Computed values

crystal & symmetry & system & method & remark & gallium-69 contact hyperfine constant [MHz] & ⁶⁹Ga anisotropic hyperfine parameter b (A∥ = a + 2b) [MHz] \\
\hline
wurtzite gallium mononitride & P6$_{3}$mc & F interstitial defect neighboring a Sn-for-Ga substitution ($\mathrm{F_{i}}$–$\mathrm{Sn_{Ga}}$), charge +1, spin 1/2, about C1 symmetry, nucleus: Ga with 4 N at 1.92 to 1.97 Å, 1.94 Å from the atom with the most spin & DD-PBE0 on HSE06 geometries & the isotropic part lacks core polarization & -71.9 & -1.74 \\